DFT results

1. single Cr atom on freestanding 1H-phase MoSe₂ monolayer with two Se vacancies on opposite faces at nearest sites, at the relaxed adatom position: r2SCAN+rVV10 Bader charge of Cr 0.69 e, Hirshfeld moment of Cr 4.20 μB, net spin moment 4 μB, shortest Cr-Mo distance 2.74 Å
2. ZrCp(NMe2)3 adsorbed on bare anatase TiO2(101), 0.52 intact molecules per nm²: r2SCAN+rVV10 net Bader charge on the adsorbate 0.47 e, vacuum level shift on adsorption -0.63 eV
3. OH-terminated amorphous InGaZnO₄ (6.9 OH nm⁻²), surface Zn atom (bonded to 4 O; 1.1 Å below the adsorbate-free surface's top heavy atom) beside intact adsorbed TiCl4, adsorption density 0.86 nm⁻²: r2SCAN ΔSCF on r2SCAN+rVV10 geometries (remark: its lab check passed, but had no case like this; one small patch, and a learned potential made the glass; the surface is metastable, as it has a lower form; a bond of the surface opens) core-level Zn 2p3/2 binding-energy shift (relative to the substrate's own line) 0.94 eV, initial-state part of the Zn 2p3/2 shift (relative to the substrate's own line) 0.78 eV, final-state (screening) part of the Zn 2p3/2 shift (relative to the substrate's own line) 0.16 eV
4. orthorhombic intermetallic Al₆Re in Cmcm, antisite mixing between the sublattices, long-range order parameter S = 0.75, with 1 fully ordered and 0 fully disordered: GGA-PBEsol (remark: the perfect host distorts too) density of states at the Fermi level 0.34 states/(eV atom), energy above the perfect crystal 0.089 eV/atom
5. reaction CH₃C(CH)C(CH₂)CH₃* → CH₃C(C)C(CH₂)CH₃* + H* on Ru/Si-terminated CsCl-type RuSi(110): rev-vdW-DF2 (remark: not checked against measurements) reaction energy (each species adsorbed separately) 0.23 eV
6. gas-phase electron-impact dissociative ionization e + CHFI₂ → CFI₂⁺ + H + 2e: r2SCAN-D4//ωB97X-D3(BJ) thermochemical threshold energy at 0 K 11.45 eV
7. 2H-WS2 in P63/mmc, Te on S's site, in the growth that favours it most, with chemical potentials relative to the elements of -0.17 eV for Te and -1.37 eV for S: r2SCAN+rVV10 with HSE06 band edges (remark: not converged with the cell's size; not checked against measurements) formation energy with Fermi level at valence band top (charge 0) 0.30 eV, formation energy with Fermi level in mid gap 0.30 eV
8. tBuOH adsorbed on bare W(110), 0.88 intact molecules per nm²: vdW-DF2 (remark: the same calculation in r2SCAN+rVV10 missed its lab check) adsorption energy (negative if bound) -0.76 eV
9. gas-phase dissociation MoCl5(SMe2) → MoCl4(SMe2) + Cl: ωB97M-V//ωB97X-D3(BJ) (remark: not checked against measurements) bond dissociation energy at 0 K 1.53 eV
10. indium gallium oxide (amorphous, 3 In per 1 Ga), Ga atom (with a share of the trapped electrons; neighbours O at 1.87, 2.00, 2.04 and 2.08 Å; nearest metal In at 2.64 Å; 1.99 Å from the defect) at an O vacancy (charge 0; the missing O was bonded to 1 In and 2 Ga; nearest metals Ga at 2.0 Å, In at 2.0 Å, Ga at 2.7 Å, Ga at 3.2 Å and In at 3.5 Å): LAK ΔSCF on r2SCAN geometries (remark: not checked against measurements; a learned potential made the glass) core-level Ga 2p binding-energy shift (relative to its element's mean in the defect-free film) -0.38 eV
11. AlMe2(OiPr) adsorbed on Si(100)-(2×1), with one H on each dimer atom, coverage 0.85 per nm², reacted: its O on 1 Si, its Al on 1 Si, inserted into a surface bond, and in the surface 1 Si-Si bond opened: RPBE-D3//r2SCAN+rVV10 (remark: not checked against measurements; counts from the monomer, though the vapour can be largely dimers; other products may be lower) reactive adsorption energy from the gas (negative if exothermic) -0.79 eV
12. Sb-doped wurtzite GaN with Sb on 8.33% of cation sites, single-domain, fully relaxed Ga₄₄Sb₄N₄₈ supercell, one special quasi-random structure: r²SCAN (remark: not checked against measurements) piezoelectric constant e33 0.10 C/m², piezoelectric constant e31 0.02 C/m², piezoelectric constant e15 -0.24 C/m², piezoelectric constant e31,f of a clamped film -0.01 C/m²